| Compound | Space group | Case | Functional | Result |
|---|---|---|---|---|
| Ta2Nb | P4/nmm | - | GAM | lowest zone-center optical phonon frequency (negative if imaginary) 77.72 cm⁻¹ |
| ordered HfAuIn₀.₂₅Ga₀.₇₅ | P4̄3m | under an applied pressure of 1 GPa | PET-OMAD-S (machine-learned potential) | lowest zone-center optical phonon frequency (negative if imaginary) 81.36 cm⁻¹ |
| SrAl2Si2O8 | P-3 | on the lattice of BaAl2Si2O8 | r2SCAN | lowest zone-center optical phonon frequency (negative if imaginary) 77.46 cm⁻¹ |
| Ga₄Al₃PAs₆ | R3m | [0001] axis strained by +3%, remaining dimensions unchanged | SevenNet-0 (machine-learned potential) | lowest zone-center optical phonon frequency (negative if imaginary) 33.90 cm⁻¹ |
| HfNi₂Si₂ | I4/mmm | - | PET-MAD-S 1.6 (machine-learned potential) | lowest zone-center optical phonon frequency (negative if imaginary) 145.2 cm⁻¹ |
| ordered InP₀.₁₂₅As₀.₈₇₅ | R3m | - | PBEsol | lowest zone-center optical phonon frequency (negative if imaginary) 22.18 cm⁻¹; mean phonon thermal conductivity κph at a temperature of 300 K 17.94 W/(m·K); κL (⊥ c, 300 K) 18.23 W/(m·K); κL,c(300 K) 17.37 W/(m·K); average lattice thermal conductivity of the isotopically pure crystal at 300 K 17.97 W/(m·K) |
| Ba4Pt2ZnCuSb4 | Imm2 | -1% uniaxial strain along [001] | PBEsol | lowest zone-center optical phonon frequency (negative if imaginary) 44.64 cm⁻¹ |
| TaCoSi | Cmcm | - | PBEsol | lowest zone-center optical phonon frequency (negative if imaginary) 115.0 cm⁻¹; EPC constant λ 0.364; electronic mean free path ℓ at 300 K 5.338 nm |
| Zr₂FeZn | P4/mmm | - | PBEsol | lowest zone-center optical phonon frequency (negative if imaginary) 105.9 cm⁻¹ |
| La₃YS₆ | P3m1 | - | r2SCAN | lowest zone-center optical phonon frequency (negative if imaginary) 53.61 cm⁻¹ |
| SnCGeSi₅ | Pmm2 | - | PBEsol | lowest zone-center optical phonon frequency (negative if imaginary) 66.18 cm⁻¹ |
| CuNiGe₃O₈ | Cm | -2.25% biaxial strain in (100), no Poisson relaxation | r2SCAN | lowest zone-center optical phonon frequency (negative if imaginary) 163.1 cm⁻¹ |
| ordered GaP₀.₈Sb₀.₂ | Imm2 | - | PBEsol | lowest zone-center optical phonon frequency (negative if imaginary) 54.39 cm⁻¹ |
| MgScInGa | Pmmm | - | PBEsol | lowest zone-center optical phonon frequency (negative if imaginary) 111.4 cm⁻¹; EPC constant λ 0.201; electronic mean free path ℓ at 300 K 17.12 nm |
| AsSeBr | R3m | - | PET-OMat-S+D3(BJ) (machine-learned potential) | lowest zone-center optical phonon frequency (negative if imaginary) 88.52 cm⁻¹; mean phonon thermal conductivity κph at a temperature of 300 K 3.077 W/(m·K); κL (⊥ c, 300 K) 4.319 W/(m·K); κL,c(300 K) 0.592 W/(m·K); average lattice thermal conductivity of the isotopically pure crystal at 300 K 3.092 W/(m·K) |
| ordered ZnGeP₁.₅Sb₀.₅ | C2 | - | PET-MAD-S 1.6 (machine-learned potential) | lowest zone-center optical phonon frequency (negative if imaginary) 82.13 cm⁻¹ |
| NiBi2 | C2/m | +2.4% uniaxial strain along [001] | r2SCAN | lowest zone-center optical phonon frequency (negative if imaginary) 45.60 cm⁻¹ |
| Ba₂Tl₂O₅ | Ima2 | +2.4% biaxial strain in (001), no Poisson relaxation | PET-MAD-S 1.6 (machine-learned potential) | lowest zone-center optical phonon frequency (negative if imaginary) -187.6 cm⁻¹ |
| Fe₃PtNi₂ | Cmmm | - | PBEsol | lowest zone-center optical phonon frequency (negative if imaginary) 134.4 cm⁻¹ |
| Ga₅AlAs₄Sb₂ | Pmm2 | - | r2SCAN | lowest zone-center optical phonon frequency (negative if imaginary) 50.56 cm⁻¹ |
| LuCo₂Ge₂ | I4/mmm | [001] axis strained uniaxially by +3% | HISS | lowest zone-center optical phonon frequency (negative if imaginary) 104.7 cm⁻¹ |
| V₃Al₄ | Immm | - | HSE06 | lowest zone-center optical phonon frequency (negative if imaginary) -113.4 cm⁻¹ |
| ordered PbZr₀.₅Ti₀.₅O₃ | Cm | -4.5% biaxial strain in (010), no Poisson relaxation | HSE06 | lowest zone-center optical phonon frequency (negative if imaginary) 35.67 cm⁻¹ |
| RbMg₄PAs₂ | P4/mmm | - | PET-MAD-S 1.6+D3(BJ) (machine-learned potential) | lowest zone-center optical phonon frequency (negative if imaginary) 50.76 cm⁻¹; mean phonon thermal conductivity κph at a temperature of 300 K 2.744 W/(m·K); κL (⊥ c, 300 K) 3.607 W/(m·K); κL,c(300 K) 1.017 W/(m·K); average lattice thermal conductivity of the isotopically pure crystal at 300 K 2.809 W/(m·K) |
| PdSnTe | F-43m | - | AM05 | lowest zone-center optical phonon frequency (negative if imaginary) 117.6 cm⁻¹ |
| ordered CuAlSe₀.₅S₀.₅Te | C2 | - | PBEsol | lowest zone-center optical phonon frequency (negative if imaginary) 57.02 cm⁻¹ |
| KGeP | P6₃mc | - | PBEsol | lowest zone-center optical phonon frequency (negative if imaginary) 53.82 cm⁻¹ |
| Al5As2Sb3 | I-4m2 | - | PBEsol | lowest zone-center optical phonon frequency (negative if imaginary) 52.00 cm⁻¹ |
| SrFe₂O₆ | P3̄1m | same cell size and shape as SrRu₂O₆ | r2SCAN | lowest zone-center optical phonon frequency (negative if imaginary) 111.2 cm⁻¹ |
| CaLaIn4 | Imm2 | -1% uniaxial strain along [100] | r2SCAN | lowest zone-center optical phonon frequency (negative if imaginary) 33.81 cm⁻¹ |
| H4GeNCl3 | R3 | at 2 GPa | PBEsol+D3(BJ) | lowest zone-center optical phonon frequency (negative if imaginary) 59.62 cm⁻¹ |
| CaCo2GeP | I4mm | - | MACE-MPA-0 (machine-learned potential) | lowest zone-center optical phonon frequency (negative if imaginary) 141.8 cm⁻¹ |